At the r2SCAN level, In1 Pt2 Sn1 (P6_3/mmc) shows a magnetic moment of 0.00 μB per atom. At the LDA level, CaNi2Si (P63/mmc) shows a magnetic moment of 0.00 μB per atom. At the r2SCAN+rVV10 level, Br6 La3 Nb1 O4 (P6_3/m) shows a magnetic moment of 0.00 μB per atom. According to r2SCAN+rVV10, Mg1 Se4 Si1 Tl2 (I-42m) has a magnetic moment of 0.00 μB per atom. At the r2SCAN level, Ir3 La6 Pd1 (P2_1/m) shows a magnetic moment of 0.00 μB per atom. According to HSE06, S1 Si1 Te1 (P2_1/c) has a magnetic moment of 0.00 μB per atom. At the HSE06+D3 level, La3Al5O12 (Ia-3d) shows a magnetic moment of 0.00 μB per atom. According to r2SCAN+U, ilmenite-type ZnMnO3 has a magnetic moment of 0.60 μB per atom. At the r2SCAN level, Ca2 In1 N1 (Cmcm) shows a magnetic moment of 0.00 μB per atom. According to HSE06, Li2 O6 Te1 Zr1 (R3) has a magnetic moment of 0.00 μB per atom. According to r2SCAN, In2 Mg7 (P-31m) has a magnetic moment of 0.00 μB per atom. According to r2SCAN, In1 Ir1 Lu2 (P4/mmm) has a magnetic moment of 0.00 μB per atom. According to r2SCAN, Co5 Ga1 Mn4 (C2/m) has a magnetic moment of 1.61 μB per atom. At the HSE06 level, La24Al7RhO48 (Cm) (remark: the magnetic order is undecided) shows a magnetic moment of 0.03 μB per atom. At the r2SCAN level, Ca1 In1 Zn2 (Pmma) shows a magnetic moment of 0.00 μB per atom. At the r2SCAN+rVV10 level, Br2 Np1 Se2 (P-1) shows a magnetic moment of 0.00 μB per atom. According to r2SCAN+rVV10, Bi1 Na2 Sn1 (P4/mmm) has a magnetic moment of 0.00 μB per atom. At the HSE06 level, Ca1 P2 Zn2 (P-3m1) shows a magnetic moment of 0.00 μB per atom. At the r2SCAN+rVV10 level, Cu2 Sc7 Te2 (Imm2) (remark: the magnetic order is undecided) shows a magnetic moment of 0.17 μB per atom. At the r2SCAN+rVV10 level, Cu2 Ni1 (P-3m1) (remark: the magnetic order is undecided) shows a magnetic moment of 0.00 μB per atom. According to r2SCAN0, Ca24 Mg7 O32 Sr1 (Fmmm) has a magnetic moment of 0.00 μB per atom. According to r2SCANh, Al2 N1 Zr3 (P4_132) (remark: the magnetic order is undecided) has a magnetic moment of 0.10 μB per atom. At the r2SCAN level, Au2 Pt1 (P-3m1) shows a magnetic moment of 0.00 μB per atom. At the r2SCAN level, Ga1 Mn2 Zn1 (P4/mmm) shows a magnetic moment of 0.00 μB per atom.